Computed values

Formula & Symmetry & Case & Functional & Remark & Result \\
\hline
SnYSe₂O & Cmme, #67 & Gd_Y defect, 1 in 6 & r2SCAN+D3(BJ) & - & DOS within ~0.4 eV of EF 0.173 states/eV per atom; spin polarisation near the Fermi level 0.15 %; total magnetic moment per cell 6.999 Bohr magnetons; highest spin moment of any atom 6.756 Bohr magnetons \\
La₂SeSTe₄ & - & 2D sheet & EV93 & - & DOS within ~0.4 eV of EF 0.178 states/eV per atom \\
WCoGe2Si2 & P4/mmm & - & vdW-DF-cx & - & DOS within ~0.4 eV of EF 0.373 states/eV per atom \\
Cr₃Ge & Pm3̄n, #223 & Pd_Ge defect, 25% Pd & TASK & - & DOS within ~0.4 eV of EF 0.757 states/eV per atom \\
ZnLa₃O & Imma, #74 & neutral V_La defect (13-fold site), 30-atom cell & r2SCAN+rVV10 & doubtful: a label or description may not fit the structure that was computed & DOS within ~0.4 eV of EF 0.726 states/eV per atom \\
Heusler AlRu₂Nb & - & Mo_Nb defect, 1 in 8 & DFT (PBEsol) & - & DOS within ~0.4 eV of EF 0.214 states/eV per atom \\
Mg3Ni2Ga & Fd-3m & Si substituting for Ga, 1 in 4 & DFT-LDA & - & DOS within ~0.4 eV of EF 0.440 states/eV per atom \\
rock-salt niobium carbide & - & Sb_Nb defect, 1 in 16 & HSE06 hybrid DFT & - & DOS within ~0.4 eV of EF 0.285 states/eV per atom \\
InCuAg₂S₄ & I4̄, #82 & neutral Liᵢ defect, 32-atom cell & HSE06 hybrid DFT & - & DOS within ~0.4 eV of EF 0.506 states/eV per atom \\
CoSn₂ (cobalt distannide) & I4/mcm, #140 & Pd_Co defect, 1 in 8 & DFT-LDA & - & DOS within ~0.4 eV of EF 0.534 states/eV per atom \\
TaZrHf₂S₈ & C2/m, #12 & neutral V_S defect (next to 2 Hf and 1 Zr), 36-atom cell & HSE06+D3(BJ) & - & DOS within ~0.4 eV of EF 0.306 states/eV per atom \\
Mo₈TaTi₃ & Immm, #71 & Cr_Mo defect (next to 9 Mo, 2 Ta and 3 Ti), 1 in 24 & BEEF-vdW & - & DOS within ~0.4 eV of EF 0.791 states/eV per atom \\
Zr2TaSi2 & P4/mbm & Bi substituting for Si, 25% Bi & AM05 & doubtful: the average over energy may be far from the value at the Fermi level itself, and can even change the other way & DOS within ~0.4 eV of EF 0.443 states/eV per atom \\
Sn₃RuY & I4mm, #107 & - & LAK & - & DOS within ~0.4 eV of EF 0.380 states/eV per atom \\
Ca₅Ba₄ & I4/mmm, #139 & neutral Caᵢ defect, 27-atom cell & DFT (PBEsol) & - & DOS within ~0.4 eV of EF 1.567 states/eV per atom \\
PdTa₂S₆ & C2/m, #12 & N_S defect (site 2 of 3), 1 in 18 & r2SCAN+D3(BJ) & - & DOS within ~0.4 eV of EF 0.172 states/eV per atom \\
L12 Co₃Ta & - & - & N12 & - & DOS within ~0.4 eV of EF 1.081 states/eV per atom \\
MgFeRh4Al2 & P4/mmm & neutral Fe vacancy, 32-atom cell & r2SCAN meta-GGA & - & DOS within ~0.4 eV of EF 0.356 states/eV per atom; spin polarisation near the Fermi level -0.91 %; total magnetic moment per cell 13.19 Bohr magnetons; highest spin moment of any atom 3.423 Bohr magnetons \\
Zr₇P₄ & P1̄, #2 & Se_P defect (site 4 of 4), 1 in 16 & WC & - & DOS within ~0.4 eV of EF 0.678 states/eV per atom \\
AgAuHf & I4mm, #107 & neutral V_Hf defect, 27-atom cell & r2SCAN meta-GGA & - & DOS within ~0.4 eV of EF 0.366 states/eV per atom \\
IrO₃ (iridium trioxide) & R3̄c, #167 & neutral V_O defect, 32-atom cell & r2SCAN meta-GGA & - & DOS within ~0.4 eV of EF 0.564 states/eV per atom \\
Hf6PtBi & Pm-3 & neutral Pt vacancy, 32-atom cell & HSE06 hybrid DFT & - & DOS within ~0.4 eV of EF 0.655 states/eV per atom \\
PdTa₂ & P4/nmm, #129 & neutral V_Ta defect (next to 1 Pd and 13 Ta), 24-atom cell & r2SCAN+SOC & - & DOS within ~0.4 eV of EF 0.767 states/eV per atom \\
Au₂CaGe₂ & I4/mmm, #139 & Sb_Ge defect, 1 in 10 & r2SCAN+SOC & - & DOS within ~0.4 eV of EF 0.285 states/eV per atom \\